We ran r2SCAN on a sheet of Sb8TeS11 (remark: doubtful: it includes the strain energy of another functional's geometry) and found that its mixing energy relative to isostructural Sb2Te3 and Sb2S3 sheets is 21.40 meV per atom.
We ran r2SCAN on a two-dimensional structure of ordered Sb2Te1.75S1.25 (remark: doubtful: it includes the strain energy of another functional's geometry) and found that its mixing energy relative to isostructural Sb2Te3 and Sb2S3 sheets is 32.33 meV per atom.
When a two-dimensional structure of ordered Sb2Te2.5S0.5 is calculated with PET-OMAD-S (machine-learned potential), the mixing energy relative to isostructural Sb2Te3 and Sb2S3 sheets is 14.11 meV per atom.
We ran r2SCAN on a two-dimensional structure of ordered Sb2Te1.5S1.5 (remark: doubtful: it includes the strain energy of another functional's geometry) and found that its mixing energy relative to isostructural Sb2Te3 and Sb2S3 sheets is 44.03 meV per atom.